Formula	Space group	System	Functional	Optical transition energy (median) [eV]
ordered In0.25Al0.75Se	P6_3mc	on the lattice of InAl3Te4	r²SCAN+D3(BJ)	5.062
PbTiO3	R-3c	-	r2SCAN	5.712